DFT results

Zr2NiZn intermetallic (space group P4/mmm) was studied in r2SCAN, where its mean Bader basin volume (Zr) equals 15.7 Å³, its mean Bader basin volume (Ni) equals 18.7 Å³ and its mean Bader basin volume (Zn) equals 19.5 Å³.
Within r2SCAN+U, K3Mn2O8 (potassium manganese oxide) (space group R-3m) is found to have a mean Bader basin volume (K) of 18.4 Å³, a mean Bader basin volume (Mn) of 7.1 Å³ and a mean Bader basin volume (O) of 16.3 Å³.
Ca2ZnSn intermetallic (space group Fm-3m) was studied in r2SCAN, where its mean Bader basin volume (Ca) equals 15.3 Å³, its mean Bader basin volume (Zn) equals 30.1 Å³ and its mean Bader basin volume (Sn) equals 45.5 Å³.
Within r2SCAN, Ba5In3 intermetallic (space group P4/ncc) is found to have a mean Bader basin volume (Ba) of 38.2 Å³ and a mean Bader basin volume (In) of 59.0 Å³.
GaSbO3 (space group R-3) was studied in r2SCAN+rVV10, where its mean Bader basin volume (Ga) equals 6.7 Å³, its mean Bader basin volume (Sb) equals 24.3 Å³ and its mean Bader basin volume (O) equals 13.8 Å³.
Within r2SCAN, Ce5Si4 (space group P41212) is found to have a mean Bader basin volume (Ce) of 24.1 Å³ and a mean Bader basin volume (Si) of 28.8 Å³.
Within r2SCAN+rVV10, Tl2Te3 (thallium telluride) (space group C2/c) is found to have a mean Bader basin volume (Tl) of 30.3 Å³ and a mean Bader basin volume (Te) of 35.4 Å³.
Within r2SCAN+rVV10, La8AsTe4S3 (space group R-3m) is found to have a mean Bader basin volume (La) of 23.9 Å³, a mean Bader basin volume (As) of 34.0 Å³, a mean Bader basin volume (Te) of 41.6 Å³ and a mean Bader basin volume (S) of 29.0 Å³.